Computed values

At the SevenNet-0 (machine-learned potential) level, Ti2Mo2C3Si [P6_3/mmc, no. 194] shows an elastic constant C44 of 81.08 GPa, a Poisson's ratio (Hill average) of 0.387, a longitudinal speed of sound in a polycrystal of 6.871 km/s, a transverse speed of sound in a polycrystal of 2.949 km/s and an elastic Debye temperature of 436.3 K.
According to DFT (PBE), Rh [Fm-3m] has an elastic constant C44 of 189.9 GPa. Experimentally, Rh (Fm-3m) has a C44 of 184 GPa (single crystal).
At the PET-OMAD-S (machine-learned potential) level, MgCdHgS3 [P3m1, no. 156] shows an elastic constant C44 of 13.46 GPa, a Poisson's ratio (Hill average) of 0.378, a longitudinal speed of sound in a polycrystal of 3.963 km/s, a transverse speed of sound in a polycrystal of 1.754 km/s and an elastic Debye temperature of 203.9 K.
At the MACE-MPA-0+D3(BJ) (machine-learned potential) level, Sr2ZrPbO6 [P4/mmm] (on the lattice of Ba2ZrPbO6) shows an elastic constant C44 of 55.48 GPa, a Poisson's ratio (Hill average) of 0.256, a longitudinal speed of sound in a polycrystal of 5.716 km/s, a transverse speed of sound in a polycrystal of 3.273 km/s and an elastic Debye temperature of 433.0 K.